Simulation summary

When AuSi2 (space group Pbca) (+1.5% shear strain between [100] and [001]) is calculated with r2SCAN meta-GGA, the energy relative to the unstrained cell is 0.693 meV/atom and the shear stress is 0.845 GPa.